Calculated properties

compound & system & theory & Ge-Si Wiberg bond order (bond to the leaving group) & IAO partial charge of the central Ge [e] & IAO partial charge of the leaving silicon atom [e] \\
\hline
first transition state in the aqueous oxidation of the Ge-Si bond of GeH(SiH3)(OH)-SiH3 (a cluster model of SiGe) by H2O2 with HCl & 3 further explicit waters, etchant at 1 mol/L, its parts already together, multistep oxidation; at this point: Si-O forms and 2 H transfers & ωB97M-V/SMD//B3LYP-D4 & 0.92 & 0.38 & 0.59 \\